r2SCAN run on ordered Sr0.75Ca0.25Hg2 in Cm finished: D(E) averaged from about 0.4 eV below to about 0.4 eV above EF = 0.541 states/eV per atom, highest Γ-point phonon frequency of the simulation cell = 157.4 cm⁻¹
HSE06 run on La2Y2PSbBi2 in P2/m finished: D(E) averaged from about 0.4 eV below to about 0.4 eV above EF = 0.113 states/eV per atom